First-principles data

formula; space group; case; method; remark; result; measured
IrAl3; P63/mmc; point defect As_Ir, 25% As; LDA; -; density of electronic states g(E) within roughly 0.4 eV on either side of the Fermi level 0.263 states/eV per atom; -
Ti2C; Pnma; (100) surface, 9.9 Å film; LDA; -; electron work function 2.7 eV; -
V2Ru; Cmcm; (001) slab, 8.4 Å film; r2SCAN; -; calculated band gap Eg 0.0 eV; -
nickel; -; (111) slab, 6.0 Å film; r2SCAN; doubtful: the cells may be in different spin or electronic states, so their differences needn't come from the stated change; "density of electronic states g(E) within roughly 0.2 eV on either side of the Fermi level 0.968 states/eV per atom; near-EF spin polarization -70.73 %"; -
Ba2Mg2Ga; C2/c; neutral point defect Ga_i, 40-atom cell; rMS-RPBEl; -; density of electronic states g(E) within roughly 0.4 eV on either side of the Fermi level 0.653 states/eV per atom; -
FeCo4Pt; -; (10-10) film, about 10 Å thick, with Ni for the outermost Co; HSE06; -; electron work function 4.3 eV; -
wurtzite zinc monoselenide; -; point defect Mn_Zn, 1 in 18; r2SCAN; -; "calculated largest gap near EF 1.770 eV; calculated E_LUMO − E_HOMO 1.770 eV"; undoped ZnSe (wurtzite, P63mc): band gap = 2.8 eV (300 K, direct)
Mg2MnPd3; P-3m1; (10-10) slab, 7.6 Å film; HSE06; not the ground state; net magnetization 0.8 Bohr magnetons per atom; -
K3VO8; I-42m; point defect Ti_V, 1 in 4; r2SCAN+rVV10; -; "net spin magnetization integrated over the cell 1 Bohr magnetons; largest local magnetic moment (spin contribution) 0.117 Bohr magnetons"; -
Ba3Mg2Zn; P4/mmm; -; HSE06; -; density of electronic states g(E) within roughly 0.2 eV on either side of the Fermi level 0.711 states/eV per atom; -
YPdAs; P31m; -; r2SCAN; -; "unit-cell edge length a 7.081 Å; c-axis lattice parameter 4.008 Å"; -
Ta2WMn; P4/mmm; (110) surface, 4.4 Å film; PBEsol; -; surface energy per unit area 3.1 J/m2; -
Ge2Bi2Se5; Cm; (010) slab, 5.7 Å film; PBEsol; -; CBM depth below vacuum 3.6 eV; -
Sr2Pt3InGe4; P-4m2; -; PBEsol; -; density of electronic states g(E) within roughly 0.4 eV on either side of the Fermi level 0.414 states/eV per atom; -
Pt4Cu; I4/m; (101) surface, 9.8 Å film; r2SCAN; -; electron work function 5.2 eV; -
MgMnC2O6; R-3; -; r2SCAN+rVV10; -; "calculated largest gap near EF 3.523 eV; calculated E_LUMO − E_HOMO 3.523 eV"; -
Ti2ZrMoSe8; -; neutral point defect V_Ti in a sheet, 24-atom cell; HSE06; -; "net spin magnetization integrated over the cell 0.000 Bohr magnetons; largest local magnetic moment (spin contribution) 0.000 Bohr magnetons"; -
CoNbGe2; P4/nmm; (100) slab, 5.5 Å film; r2SCAN; -; "mean NN distance 2.472 Å; film thickness (nucleus to nucleus) 3.951 Å; shortest interatomic distance d_min 2.294 Å"; -
Ca5Ga; P4/mmm; (110) slab, 7.9 Å film; r2SCAN; -; electron work function 2.9 eV; -
RhCu5; C2/m; (010) slab, 3.6 Å film; GAM; -; density of electronic states g(E) within roughly 0.2 eV on either side of the Fermi level 0.557 states/eV per atom; -
V3CrAl2C2; P3m1; (11-20) surface, 5.7 Å film; r2SCAN; doubtful; electron work function 4.0 eV; -
Cd2Zn4SeTe5; P3m1; neutral point defect V_Te (site 2 of 5), 36-atom cell, from the pure elements; HSE06; doubtful: it includes the strain energy of another functional's geometry; defect formation enthalpy ΔHf 3.3 eV; -
BaCaZnBi2; Cmc21; (100) surface, 7.1 Å film; HSE06; -; CBM depth below vacuum 3.1 eV; -
Co4PtNi2; R3m; -; LDA; -; net magnetization 1.2 Bohr magnetons per atom; -